orthorhombic Hg2SSe (Pmc2_1), (110) face, film 11.0 angstroms in thickness by revPBE (remark: doubtful: it includes the strain energy of another functional's geometry) => specific surface energy 0.03 J m-2
hexagonal hafnium(IV) sulfide (HfS2) (P6_3/mmc), atomically thin sheet, 1L nanosheet by LDA => calculated energy gap 0.92 eV; vs measured: bulk HfS2 (P-3m1): band gap = 1.96 eV